Computed values

crystal	case	theory	remark	result
amorphous Ta2O5 surface bearing 4.7 OH per square nanometer	etch step *Ta + *OH + HF(g) + NH3(g) → *Ta-F + H2O(g) + NH3(g) (HF turning OH into H2O, with NH3 as the proton's relay), at a site with one Ta that starts bonded to O at 1.88, O at 1.89, O at 1.90, O at 1.91 and O at 2.05 Å, 1.27 nm² cell	HSE06-D3(BJ)//r2SCAN+rVV10	not checked against measurements; a better way to the gas may need less; one patch of a glass that a learned potential made; the surface is metastable, as it has a lower form	energy cost of releasing both volatile products from the surface into the gas phase 1.47 eV
AlN(0001) with 0.75 ML OH and 0.25 ML H2O on the top-layer Al sites	etch step *Al + *OH + HCl(g) + H2O(g) → *Al-Cl + H2O(g) + H2O(g) (HCl turning OH into H2O, with H2O as the proton's relay), 1.00 nm² cell	RPBE//r2SCAN+rVV10	not checked against measurements; a better way to the gas may need less; other bonds change too; the polar slab has an unscreened field; the product has a lower form; the product is barely a minimum; the surface is metastable, as it has a lower form	energy cost of releasing both volatile products from the surface into the gas phase 1.55 eV
ZrO2(001) (monoclinic phase), hydroxylated with 7.5 bridging OH/nm²	etch step *Zr + *OH + HCl(g) + H2O(g) → *Zr-Cl + H2O(g) + H2O(g) (HCl turning OH into H2O, with H2O as the proton's relay), 1.07 nm² cell	HSE06-D3(BJ)//r2SCAN+rVV10	not checked against measurements; a better way to the gas may need less	energy cost of releasing both volatile products from the surface into the gas phase 1.82 eV
hydroxylated m-HfO2 (001) surface, bridging OH density 7.6 nm⁻²	etch step *Hf + *OH + HF(g) + HF(g) → *Hf-F + HF(g) + H2O(g) (HF turning OH into H2O, with a second HF as the proton's relay), 1.06 nm² cell	HSE06-D3(BJ)//r2SCAN+rVV10	not checked against measurements; a better way to the gas may need less	total desorption energy of both volatile products 1.83 eV